When AsCCl (space group I4mm) (1.5 GPa) is calculated with PBEsol+D3(BJ), the volume is 25 Å3/atom.

When the Ca-Y-Co compound CaYCo (space group Cmcm) (ferromagnetic (100) planes stacked antiferromagnetically) is calculated with DFT-PBEsol, the volume is 26 Å3/atom.

We ran DFT-r2SCAN on lanthanum cobalt ruthenium germanide (La2Co3RuGe4) (space group P-4m2) and found that its density of electronic states g(E) within roughly 0.2 eV on either side of the Fermi level is 0.571 states/eV per atom, its spin polarization P close to the Fermi level is 13.35 %, its GH is 65.01 GPa, its Young's modulus (Voigt–Reuss–Hill average) is 163.8 GPa, its elastic tensor component C11 is 214.9 GPa and its elastic tensor component C12 is 72.37 GPa.

We ran DFT-r2SCAN on potassium lutetium iron chloride (KLuFeCl6) (space group P312) and found that its magnetic moment per atom is 0.4 μB per atom.

We ran TPSS on CaMnO2 (space group P4/mmm) (remark: not the ground state) and found that its volume is 12 Å3/atom.

When indium hafnium chloride (In2HfCl6) (space group P-3m1) is calculated with rev-vdW-DF2, the volume is 27 Å3/atom.

When HfZr3O8 (space group C222) (on the lattice of HfTi3O8) is calculated with DFT-r2SCAN, the mean NN distance is 1.954 angstrom and the mean distance d_avg of the 6 nearest atoms from the Zr site is 1.995 angstrom.

When the Fe-Co-Pt-Ni compound Fe3CoPt2Ni2 (space group Pmmm) (uniaxially strained by +1.5% along [100]) is calculated with DFT-r2SCAN, the density of electronic states g(E) within roughly 0.2 eV on either side of the Fermi level is 0.531 states/eV per atom, the spin polarization P close to the Fermi level is -44.52 % and the largest local spin magnetic moment μ_spin is 3.101 μB.